Q: What does PET-MAD-S 1.6 (machine-learned potential) give for Ga₄TeSe₂S (P3m1, trigonal) (P3m1 ordering, 12% unlike pairs) (remark: doubtful: it includes the strain energy of another functional's geometry)?
A: The E_f is -0.62 eV/atom.

Q: What does DFT-r2SCAN give for LiCaF3 (Pm-3m)?
A: The E_f is -3.66 eV/atom.